First-principles data

DFT-HSE06 predicts that C on O's site with added H near the interface of amorphous Al2O3 on β-Ga2O3(-201) (0.8 Å into β-Ga₂O₃ from interface 1) (remark: one site in one model; shallow levels aren't counted; the passivant doesn't stay bonded at the defect; the defect moves or rebonds away from this site; includes a wider rearrangement of the stack) has a most stable charge state q with Fermi level at the valence-band maximum of β-Ga₂O₃ of 7 e and a stable charge state at EF = CBM of β-Ga₂O₃ of -1 e.